First-principles data

According to r2SCAN+rVV10, Co2NiSe6 (#12) has a bulk resistivity times mean free path along the axis where the product is largest of 56.1 ×10⁻¹⁶ Ω m².

At the r2SCAN meta-GGA level, Ag4Ti (#87) shows a bulk resistivity times mean free path along the axis where the product is largest of 62.5 ×10⁻¹⁶ Ω m².

According to r2SCAN meta-GGA, AlTa5Si2 (#140) has a bulk resistivity times mean free path along the axis where the product is largest of 38.9 ×10⁻¹⁶ Ω m².

At the r2SCAN+rVV10 level, Zr3Se2 (#139) shows a bulk resistivity times mean free path along the axis where the product is largest of 347 ×10⁻¹⁶ Ω m².

According to r2SCAN+rVV10, ScTe5 (Cm) has a bulk resistivity times mean free path along the axis where the product is largest of 226 ×10⁻¹⁶ Ω m².

According to r2SCAN meta-GGA, Al2GaLa (#63) has a bulk resistivity times mean free path along the axis where the product is largest of 38.2 ×10⁻¹⁶ Ω m².

According to r2SCAN meta-GGA, Mg3CrRh4 (P4/mmm) has a bulk resistivity times mean free path along the axis where the product is largest of 12.6 ×10⁻¹⁶ Ω m².

At the r2SCAN meta-GGA level, Nb2TaTi4 (#2) shows a bulk resistivity times mean free path along the axis where the product is largest of 11.1 ×10⁻¹⁶ Ω m².

According to r2SCAN meta-GGA, Ga4Rh5Nb (#123) has a bulk resistivity times mean free path along the axis where the product is largest of 20.4 ×10⁻¹⁶ Ω m².

At the r2SCAN meta-GGA level, ZrTiZn2 (P4/mmm) shows a bulk resistivity times mean free path along the axis where the product is largest of 63.6 ×10⁻¹⁶ Ω m².

According to r2SCAN meta-GGA, La2Ni4Ga3Al (P-4m2) has a bulk resistivity times mean free path along the axis where the product is largest of 25.5 ×10⁻¹⁶ Ω m².

According to r2SCAN meta-GGA, Ni5GaAl2 (I4/mmm) has a bulk resistivity times mean free path along the axis where the product is largest of 11.7 ×10⁻¹⁶ Ω m².

At the r2SCAN meta-GGA level, IrMo2Ta3 (#123) shows a bulk resistivity times mean free path along the axis where the product is largest of 16.0 ×10⁻¹⁶ Ω m².

According to r2SCAN meta-GGA, Au2PtBa5O (#36) has a bulk resistivity times mean free path along the axis where the product is largest of 59.0 ×10⁻¹⁶ Ω m².

According to r2SCAN meta-GGA, GaPt6La2Si (#59) has a bulk resistivity times mean free path along the axis where the product is largest of 22.1 ×10⁻¹⁶ Ω m².

According to r2SCAN meta-GGA, Pt4Pd3Mo2 (#12) has a bulk resistivity times mean free path along the axis where the product is largest of 22.2 ×10⁻¹⁶ Ω m².